| crystal | space group | case | theory | remark | result |
|---|---|---|---|---|---|
| SrCo2 | Fd-3m | on the lattice of SrRh2 | LDA | - | DOS within ~0.2 eV of E_F 1.668 states/eV per atom; near-E_F spin polarization -75.06 %; highest spin moment of any atom 1.447 Bohr magnetons |
| TiNi5 | F-43m | - | PBE | - | DOS within ~0.2 eV of E_F 1.029 states/eV per atom |
| Se | C2/m | - | revPBE | doubtful | DOS within ~0.2 eV of E_F 0.170 states/eV per atom |
| Cd5ZnP2BiAs | Amm2 | - | PBE+D4 | - | DOS within ~0.2 eV of E_F 0.094 states/eV per atom |
| Ca₂AgSn | Amm2 | - | PBEsol | doubtful: the k-mesh, or the interpolation on it, may be too coarse | DOS within ~0.2 eV of E_F 0.548 states/eV per atom; average v_F 4.218 10⁵ m/s |
| Mg₂SbTe₂ | P6₃/mmc | - | r2SCAN+D4 | doubtful | DOS within ~0.2 eV of E_F 0.906 states/eV per atom |
| IrAl₂ | Fm3̄m | - | MS2 | - | DOS within ~0.2 eV of E_F 0.415 states/eV per atom; average v_F 8.520 10⁵ m/s |
| Cu3AsSe4 | I-42m | +0.75% uniaxial strain along [001] | PBE | - | DOS within ~0.2 eV of E_F 0.351 states/eV per atom |
| CoAl | P2₁3 | - | PBEsol | - | DOS within ~0.2 eV of E_F 0.770 states/eV per atom |
| CuNi₃In₂ | P6̄m2 | (0001) plane strained biaxially by -1% | PBEsol | - | DOS within ~0.2 eV of E_F 0.519 states/eV per atom; strain energy E_s 3.151 meV/atom |
| PdNiGeSi | Pmn2₁ | (100) plane strained biaxially by +0.5% | r2SCAN | - | DOS within ~0.2 eV of E_F 0.301 states/eV per atom; strain energy E_s 0.161 meV/atom; ⟨σ_∥⟩ (tension positive) 0.541 GPa |
| GaTaS₂Se₂ | P2/m | - | LDA | - | DOS within ~0.2 eV of E_F 0.217 states/eV per atom |
| Ta₂O₄Se | C2/m | at 6 GPa | PBE | - | DOS within ~0.2 eV of E_F 0.220 states/eV per atom |
| InN | P6̄m2 | - | LDA | - | DOS within ~0.2 eV of E_F 0.210 states/eV per atom; average v_F 4.038 10⁵ m/s; E − E_WZ 526.9 meV/atom |
| FeBC | P63mc | +1% biaxial strain in the (11-20) plane | PBE | - | DOS within ~0.2 eV of E_F 0.399 states/eV per atom; near-E_F spin polarization -27.75 %; highest spin moment of any atom 2.576 Bohr magnetons; strain energy E_s 1.987 meV/atom; ⟨σ_∥⟩ (tension positive) 4.342 GPa |
| FeMoAs₂ | Pmn2₁ | - | r2SCAN | - | DOS within ~0.2 eV of E_F 0.462 states/eV per atom; near-E_F spin polarization -24.14 %; highest spin moment of any atom 2.419 Bohr magnetons |